Computed values

[HSE06] normal Si–Si bond plus 2 extra H atoms near the interface of SiO2 with Si0.75Ge0.25(001) pseudomorphically strained to Si, 1.6 Å deep in Si0.75Ge0.25, measured from interface 1 (remark: one site in one model; includes a wider rearrangement of the stack; its depth differs with its charge; not checked against measurements): total detachment energy of 2 H to free atoms at unchanged charge state 0 = 4.29 eV, binding energy of 2 H atoms with respect to free atoms, positive for bound, Fermi level at the Si0.75Ge0.25 valence-band edge = 4.29 eV, dissociation energy into 2 free H atoms, Fermi level at midgap of Si0.75Ge0.25 = 4.29 eV, energy to remove 2 H atoms to the free-atom limit, Fermi level at the bottom of the Si0.75Ge0.25 conduction band = 4.29 eV
[HSE06] O vacancy decorated with 2 H near the interface of amorphous SiO2 on amorphous InGaZnO4 (model no. 2), 5.7 Å deep in a-SiO2, measured from interface 2 (remark: one site in one model; includes a wider rearrangement of the stack; the passivant doesn't stay bonded at the defect; an unsure charge correction; its depth differs with its charge; not checked against measurements): binding energy against dissociation into 2 free H atoms (positive = bound), at E_F = E_V of amorphous InGaZnO4 = 8.64 eV, E_bind(2 H) referenced to free atoms, positive for binding, at E_F = midgap of a-InGaZnO4 = 6.01 eV
[r2SCAN] a Si vacancy with added 2 H near the interface of pseudomorphic Si0.5Ge0.5 on Si(001), 3.4 Å into the Si from interface 1 (remark: one site in one model; the defect moves or rebonds away from this site; not checked against measurements): total detachment energy of 2 H to free atoms at unchanged charge state -1 = 6.00 eV
[HISS] N vacancy with 2 H atoms added near the interface between Si2N2O and Si(001), in the silicon, 0.2 Å away from interface 1 (remark: one site in one model; not checked against measurements): total detachment energy of 2 H to free atoms at unchanged charge state 0 = 5.12 eV, total detachment energy of 2 H to free atoms at unchanged charge state -1 = 4.83 eV, energy gained on binding 2 isolated hydrogen atoms, Fermi level at the CBM of Si = 4.83 eV
[HSE06] O vacancy with added 2 H near the interface of amorphous Al2O3 on ZnO(11-20), 0.5 Å deep in a-Al2O3, measured from interface 1 (remark: one site in one model; not checked against measurements): total detachment energy of 2 H to free atoms at unchanged charge state 0 = 5.38 eV
[r2SCAN] Ga vacancy decorated with 2 H atoms near the Al2O3/GaN(0001) interface, depth 0.8 Å in the GaN, Ga-polar (0001) face against Al2O3, interface 1 (remark: one site in one model; includes a wider rearrangement of the stack; not checked against measurements): energy to remove 2 H atoms to the free-atom limit, Fermi level at the bottom of the GaN conduction band = 7.73 eV
[HISS] Ga vacancy decorated with 2 H atoms near the Al2SiO5/GaN(0001) interface, depth 3.5 Å in the GaN, Ga-polar (0001) face against Al2SiO5, interface 1 (remark: one site in one model; not checked against measurements): total detachment energy of 2 H to free atoms at unchanged charge state 0 = 9.72 eV, total detachment energy of 2 H to free atoms at unchanged charge state -1 = 9.99 eV, energy to remove 2 H atoms to the free-atom limit, Fermi level at the bottom of the GaN conduction band = 7.11 eV
[HISS] O-deficient site (V_O) with 2 H added, close to the a-La2O3/a-SiO2 interface, 1.6 Å deep in a-SiO2, measured from interface 1 (remark: one site in one model; a nearby site is lower; a lower state of another sort isn't counted; not checked against measurements): total detachment energy of 2 H to free atoms at unchanged charge state +1 = 4.60 eV